{"compound": "BaPbSO5", "space_group": "Cm", "method": "r2SCAN", "hole effective mass mh* harmonically averaged over directions [m₀]": 2.216}